DFT results

NbW4S5Se5, sheet | GFN1-xTB (tight binding) | theoretical largest gap near EF: 1.344 eV | theoretical highest occupied to lowest unoccupied eigenvalue gap: 0.000 eV
C15 ScCo2 | r2SCAN meta-GGA | cell parameter a: 6.891 Å; vs observed: a = 6.928 Å (MgCu2 type)
InRhO3 [Pnma] | r2SCAN meta-GGA | volume: 11.0 Å³ per atom
Mg5Ta3N8 [R-3m], neutral missing Ta atom, 32-site supercell, all Δμ = 0 relative to the elemental phases | r2SCAN meta-GGA | formation energy E_f: 9.05 eV
AgZnPS4 [I-4] | r2SCAN meta-GGA | cell parameter a: 5.784 Å | unit-cell parameter c: 9.271 Å | crystal density: 3.560 g/cm³ | average distance from each atom to its closest neighbor: 2.161 Å | shortest interatomic distance d_min: 2.051 Å; vs observed: AgZnPS4 (orthorhombic, Pna21): density = 3.829 g/cm³ (calculated from X-ray cell)
PbGe2Br6 [C2/m], sheet, 3 layers | HSE06 hybrid DFT | electron affinity χ: 4.01 eV
Sr5CaO6 [C2/m] | r2SCAN+D3(BJ) | ΔHf: -3.08 eV/atom
Zr12C6As2PSe3 [P-62m] | DFT (PBEsol) | volume: 15.9 Å³ per atom
YGaI4 [C2/m], sheet, 3 layers | DFT-LDA | theoretical Eg (direct): 1.160 eV
Mg5Pd (110) [P4/mmm], slab thickness = 9.1 Å | SevenNet-0 (machine-learned potential) | γ_surf: 0.69 J/m2
AuAgIn [I4mm], (110) surface, 12.6 Å film | DFT (PBEsol) | γ_surf: 0.57 J/m2
RbGaSbH [P3m1], neutral Ne interstitial, 36-atom cell, from the pure elements | HSE06 hybrid DFT (remark: doubtful: it includes the strain energy of another functional's geometry) | formation energy E_f: 0.74 eV
RbCuF3 (100) [I4/mcm], slab thickness = 11.8 Å | vdW-DF3-opt2 | theoretical Eg: 0.00 eV
Ba2AuSb (110) [Fm-3m], slab thickness = 11.5 Å | GW (G₀W₀@PBEsol) | theoretical Eg (direct): 1.247 eV
ScAlV2O8 [I-4m2] | TM | volume: 11.0 Å³ per atom
In2SbSe [P4/mmm], substitutional Bi impurity at the In site (next to 2 Sb and 4 Se), 1-in-16 replacement | HSE06 hybrid DFT (remark: doubtful) | substitution energy: 0.48 eV
Hf3Ti7Ga3Sb3 [P-62m], neutral Ti-on-Sb antisite defect, supercell size: 32 atoms | r2SCAN meta-GGA | N(E) within ~0.4 eV of EF: 0.756 states/eV per atom
CsMnVCl6 [P312], (11-20) surface, 6.3 Å film | r2SCAN+rVV10 (remark: doubtful: it includes the strain energy of another functional's geometry) | γ_surf: 0.19 J/m2
BiSbS3 [C2/m], sheet, layer count 2 | vdW-DF2 | cleaving energy: 0.22 J/m2
V6W [P-1] | DFT (PBEsol) | volume: 13.4 Å³ per atom
Ti4CO5 [P-1], neutral missing O atom (site 1 of 3), supercell size: 30 atoms | HSE06 hybrid DFT | N(E) within ~0.4 eV of EF: 0.215 states/eV per atom
melilite-type Sr2ZnSi2O7, substitutional Mg impurity at the Zn site, 1-in-4 replacement | r2SCAN meta-GGA | theoretical largest gap near EF: 4.714 eV | theoretical highest occupied to lowest unoccupied eigenvalue gap: 4.714 eV
Ti4CuAg5 [Amm2] | HSE06 hybrid DFT | magnetic moment: 0.47 μB per atom
AlB3P3As [Pm], neutral As vacancy, 32-atom cell | DSH | total spin moment per cell: 1 μB | maximum local spin moment: 0.262 μB
Cu2CdGeS3Te (010) [Cm], slab thickness = 11.9 Å | HSE06 hybrid DFT | electron affinity χ: 4.17 eV
Hf6IrSb2 [P31m] | r2SCAN meta-GGA | N(E) within ~0.4 eV of EF: 0.565 states/eV per atom
Co7PdMn4Ga4 [Immm], close pair | r2SCAN meta-GGA (remark: doubtful: it includes the strain energy of another functional's geometry) | pair interaction energy E_int (negative values indicate attraction): -0.161 eV
Ge6SSeTe4 [P3m1], substitutional Cl impurity at the S site, 1-in-4 replacement | DFT-LDA (remark: doubtful: it includes the strain energy of another functional's geometry) | substitution energy: 0.06 eV
NbNi2Zn3 [P4/mmm] | r2SCAN meta-GGA | N(E) within ~0.4 eV of EF: 0.513 states/eV per atom
Mn4FeGe3 [P-31m], neutral Ge vacancy, 32-atom cell | r2SCAN meta-GGA | N(E) within ~0.4 eV of EF: 0.466 states/eV per atom | spin polarization near EF: -27.36 % | total spin moment per cell: 61.97 μB | maximum local spin moment: 3.802 μB
Sr2AgCu3As4 [C222], Li substituting for Cu (4-fold site), 1 in 9 | HSE06 hybrid DFT | N(E) within ~0.4 eV of EF: 0.245 states/eV per atom
IrCo [I41/amd], neutral missing Co atom, supercell size: 36 atoms | PBEsol+DMFT | largest screened d-shell local moment in the paramagnetic phase: 0.423 μB | largest instantaneous d-shell magnetic moment: 1.538 μB